{"formula": "cubic LiAlCo4Se8", "sg": "F-43m", "case": "neutral selenium vacancy defect (VSe) (next to 1 Al and 3 Co), 28 atoms per supercell, pure elements as reference", "xc": "r2SCAN", "formation energy E_f [eV]": 3.28}